DFT results

formula  space group  system  theory  remark  energy required to interchange two atoms on nearby lattice sites [eV]
beta-chromium(III) phosphate  Cmcm  pair of O_P and P_O antisite defects, charge: 0  r2SCAN+U  ends as another defect, in which an exchanged atom lies far from the site that it was given  12.09